| Compound | Symmetry | Theory | Result |
|---|---|---|---|
| cristobalite-type boron arsenate | I-4, #82 | GGA-PBEsol | elastic tensor component C33 105.4 GPa; elastic tensor component C44 48.05 GPa; ν (Hill average) 0.190; polycrystalline P-wave velocity 5.452 km/s; shear sound speed (polycrystalline) 3.374 km/s; θD from elastic constants 489.2 K |
| CuAl | R-3m, #166 | GGA-PBEsol | elastic tensor component C33 228.8 GPa; elastic tensor component C44 62.56 GPa; ν (Hill average) 0.313; polycrystalline P-wave velocity 5.704 km/s; shear sound speed (polycrystalline) 2.977 km/s; θD from elastic constants 416.2 K |
| Nb4Si2CN | P-3m1, #164 | r2SCAN meta-GGA | elastic tensor component C33 339.3 GPa; elastic tensor component C44 187.7 GPa; ν (Hill average) 0.299; polycrystalline P-wave velocity 7.195 km/s; shear sound speed (polycrystalline) 3.855 km/s; θD from elastic constants 534.1 K |
| InAl2N3 | I-4m2, #119 | GGA-PBEsol | elastic tensor component C33 233.9 GPa; elastic tensor component C44 122.5 GPa; ν (Hill average) 0.288; empirical Vickers hardness estimate 13.24 GPa; polycrystalline P-wave velocity 7.771 km/s; shear sound speed (polycrystalline) 4.239 km/s |